{"formula": "K2Ge3Te5", "sg": "C2/m", "xc": "r2SCAN+rVV10 shifted to the HSE06 gap", "calculated offset of the absorption onset above the band gap [eV]": 0.13, "threshold energy for direct absorption of 10 per micrometer [eV]": 1.27}
{"formula": "Li3HfV2Se6", "sg": "C2/m", "xc": "r2SCAN shifted to the HSE06 gap", "calculated offset of the absorption onset above the band gap [eV]": 0.03, "threshold energy for direct absorption of 10 per micrometer [eV]": 1.38, "absorption coefficient at 589 nm from direct transitions [per μm]": 0.64, "maximum theoretical PV efficiency for a 0.5-micrometer-thick absorber (direct absorption only) [%]": 27.5}
{"formula": "Li2V2SeS3", "sg": "P3m1", "xc": "r2SCAN shifted to the HSE06 gap", "calculated offset of the absorption onset above the band gap [eV]": 0.39, "threshold energy for direct absorption of 10 per micrometer [eV]": 1.51, "absorption coefficient at 589 nm from direct transitions [per μm]": 26, "maximum theoretical PV efficiency for a 0.5-micrometer-thick absorber (direct absorption only) [%]": 23.9}
{"formula": "Rb2TcS3", "sg": "C2/m", "xc": "r2SCAN+rVV10 shifted to the HSE06 gap", "calculated offset of the absorption onset above the band gap [eV]": 0.04, "threshold energy for direct absorption of 10 per micrometer [eV]": 1.05, "absorption coefficient at 589 nm from direct transitions [per μm]": 5.7, "maximum theoretical PV efficiency for a 0.5-micrometer-thick absorber (direct absorption only) [%]": 29.5}
{"formula": "RbKBiF6", "sg": "P-31c", "xc": "r2SCAN shifted to the HSE06 gap", "calculated offset of the absorption onset above the band gap [eV]": 0.09, "threshold energy for direct absorption of 10 per micrometer [eV]": 1.64, "maximum theoretical PV efficiency for a 0.5-micrometer-thick absorber (direct absorption only) [%]": 2.5}
{"formula": "CoRhF6", "sg": "P-1", "xc": "r2SCAN+U shifted to the HSE06 gap", "calculated offset of the absorption onset above the band gap [eV]": 0.00, "threshold energy for direct absorption of 10 per micrometer [eV]": 1.16, "absorption coefficient at 589 nm from direct transitions [per μm]": 0.062, "maximum theoretical PV efficiency for a 0.5-micrometer-thick absorber (direct absorption only) [%]": 29.8}
{"formula": "Tl2Ni(SeO3)2", "sg": "C2/m", "xc": "r2SCAN+U+rVV10 shifted to the HSE06 gap", "calculated offset of the absorption onset above the band gap [eV]": 0.18, "threshold energy for direct absorption of 10 per micrometer [eV]": 4.06, "absorption coefficient at 589 nm from direct transitions [per μm]": 0.00, "maximum theoretical PV efficiency for a 0.5-micrometer-thick absorber (direct absorption only) [%]": 5.1}